TASK gives AlTiN₂ (P4/mmm, No. 123) a calculated Eg of 0.00 eV.

r²SCAN predicts that TlCu₄Mg (F4̄3m, No. 216) has a wavenumber of the lowest-lying optical phonon at the Brillouin zone centre (negative if imaginary) of 92.79 cm^-1.

PET-OMat-S (machine-learned potential) predicts that SnInCu (P4/nmm, No. 129) has an incompressibility of 57 GPa.

GGA-PBEsol predicts that Zn2SeTe (I-42d) has a cell volume per atom of 25.1 Å³/atom.

DD-r2SCANH gives AlInN₂ (P3m1, No. 156) (+1.6% uniaxial strain along [1-100], other dimensions held) a calculated Eg of 2.33 eV. In the lab, Al0.5In0.5N (alloy, wurtzite, P63mc) shows an optical gap of 2.56 eV (film, sputtered on sapphire, degenerate n-type 10^20-10^21 cm-3, Burstein-Moss shifted).

HSE predicts that ZnIrSr (P6̄m2, No. 187) (remark: without LO-TO splitting) has an ω_max(Γ) of 226 cm^-1.

HSE12 predicts that HfCoNiSi2 (I-4m2) (remark: without LO-TO splitting) has an ω_max(Γ) of 504 cm^-1.

GGA-PBEsol predicts that TlPt₂Hf₂Sb (I4̄2d, No. 122) (remark: without LO-TO splitting) has an ω_max(Γ) of 192 cm^-1.

HSEsol+SOC predicts that GaHg₃La₄ (R3̄m, No. 166) has a density of states N(E) averaged over approximately EF ± 0.2 eV of 1.087 states/eV per atom.

HSE gives ZnAg₂SiTe₄ (I4̄, No. 82) a cell volume per atom of 30.1 Å³/atom.

HSE predicts that NbFr₂OF₅ (I4mm, No. 107) has a calculated Eg of 6.30 eV.

MACE-MPA-0 (machine-learned potential) gives Ni₂AuTa (I4/mmm, No. 139) (remark: without LO-TO splitting) an ω_max(Γ) of 203 cm^-1.